Q: What does r2SCAN give for Ta2NbRu6Pt3 (space group C2/m) (at 4 GPa)?
A: The density of states N(E) averaged over approximately E_F ± 0.4 eV is 0.667 states/eV per atom.

Q: What does MS1 give for Zr2Se (space group Cmcm)?
A: The density of states N(E) averaged over approximately E_F ± 0.4 eV is 0.555 states/eV per atom.

Task: estimate the PBEsol result for SrMg (space group Pmma).
Answer: density of states N(E) averaged over approximately E_F ± 0.4 eV 0.883 states/eV per atom and highest phonon frequency at q = 0 for the cell used in the calculation 171.3 1/cm

Q: What does r2SCAN give for Zr6CN5 (space group R32)?
A: The density of states N(E) averaged over approximately E_F ± 0.4 eV is 0.566 states/eV per atom.